[DFT (r2SCAN)] monoclinic ZrO2 (space group P21/c), N on O's site next to interstitial H (remark: N_O–H_i(+5) may not be converged): metastable transition level above valence band (+5/+4) = 0.60 eV
[r2SCAN+U] Sr2FeO4 (space group I4/mmm): volume = 13.2 Å³ per atom
[r2SCAN+rVV10 with HSE06 band edges] CuC2N3 (space group No. 63), copper-site lithium (Li_Cu) (remark: Its formation energy is below zero at every Fermi level, so either the crystal takes up this defect in bulk, or a competing phase that would limit it isn't listed): transition level above valence band (+1/0) = 0.37 eV, transition level below conduction band (+1/0) = 3.03 eV
[r2SCAN with HSE06 band edges] cubic Y2O3, yttrium-site zirconium (Zr_Y), Wyckoff position 8a (0, 0, 0) (remark: further charges may be stable): unpaired electrons (charge +1) = 0.00, unpaired electrons (charge 0) = 1
[hybrid DFT (HSE06)] CaF2 (space group No. 225), fluorine divacancy (V_F–V_F) (remark: at or just beyond a band edge in HSE06): transition level above valence band (-1/-2) = 9.58 eV, transition level below conduction band (-1/-2) = -0.12 eV
[r2SCAN+rVV10 with HSE06 band edges] InS (space group No. 160), sulfur vacancy (V_S), Wyckoff 3a (0, 0, 0.5), at the chemical potential limit that most favors the defect: formation energy with Fermi level in mid gap = 1.09 eV
[r2SCAN+rVV10 with HSE06 band edges] SrLaAgSe2S (space group Cmcm), Se vacancy, in the growth that favours it most (remark: further charges may be stable): formation energy with Fermi level at valence band top (charge +2) = 0.79 eV, formation energy with Fermi level at valence band top (charge +1) = 1.77 eV, formation energy with Fermi level at valence band top (charge 0) = 3.11 eV
[hybrid DFT (HSE06)] InGaZnO4 (space group No. 10), nitrogen–vacancy defect pair (N_O–V_O), ordered arrangement of the alloy atoms (remark: the host may rearrange around N_O–v_O(+4); N_O–v_O(+4) may not be converged): metastable transition level above valence band (+5/+4) = 0.22 eV, metastable transition level below conduction band (+5/+4) = 2.76 eV, metastable transition level above valence band (+4/+3) = 1.05 eV, metastable transition level below conduction band (+4/+3) = 1.94 eV
[DFT (r2SCAN)] BaNb4O6 (101) surface (space group No. 123), outermost layer a half layer of NbO2, subsurface NbO2 and BaNb: work function = 3.03 eV
[r2SCAN with HSE06 band edges] Ca2(Se2O5)(SeO3) (space group No. 2), oxygen-site fluorine (F_O), Wyckoff position 2i (0.25, 0.07, 0.96): zero phonon line (hole capture at charge 0) = 2.57 eV, relaxation energy (hole capture at charge 0) = 1.97 eV, mean phonon energy (hole capture at charge 0) = 34 meV, lower bound on the Huang Rhys factor (hole capture at charge 0) = 57.9, classical barrier to nonradiative capture (hole capture at charge 0) = 0.05 eV
[hybrid DFT (HSE06)] CsAgF3 (101) surface (space group No. 140), outermost layer a half layer of CsF, subsurface F, from the bulk band edges: ionization energy = 7.00 eV
[DFT (r2SCAN)] Li2CuW2O8 (2-10) surface (space group No. 2), outermost layer O (out of CuO4), subsurface LiO2, W, CuO3 (out of CuO4) and W: surface energy = 0.80 J/m²